| Formula | Symmetry | Functional | Remark | Result |
|---|---|---|---|---|
| Na2ZrTeO6 | R-3 | r2SCAN meta-GGA | - | hole effective mass (harmonic mean over directions) 3.057 m_0 |
| Sr4Ti2MoRuO12 | I4/mmm | HSE12s | doubtful | hole effective mass (harmonic mean over directions) 4.432 m_0 |
| CaCu3Si3GeO12 | R-3 | r²SCAN+rVV10 | - | hole effective mass (harmonic mean over directions) 4.365 m_0; highest spin magnetic moment among all atomic sites 0.689 Bohr magnetons; mixing enthalpy with respect to Im-3 CaCu3Ge4O12 and Im-3 CaCu3Si4O12 5.890 meV per atom |
| LaAuO | R-3m | r2SCAN meta-GGA | - | hole effective mass (harmonic mean over directions) 1.065 m_0 |
| RbZnP | P-6m2 | r²SCAN+D3(BJ) | - | hole effective mass (harmonic mean over directions) 0.261 m_0 |
| Rb2AgCoCl6 | P-3m1 | PBEsol+U | doubtful | hole effective mass (harmonic mean over directions) 3.295 m_0 |
| Cd2Zn3HgS3Se3 | Cm | DFT (PBEsol) | - | hole effective mass (harmonic mean over directions) 0.196 m_0; median energy of optical transitions 5.037 eV; mixing enthalpy with respect to Cm Cd2Hg4S3Se3 and Cm Cd2Zn4S3Se3 3.845 meV per atom |
| Mg3SnSTe3 | Cm | r2SCAN meta-GGA | - | hole effective mass (harmonic mean over directions) 0.361 m_0; median energy of optical transitions 3.787 eV |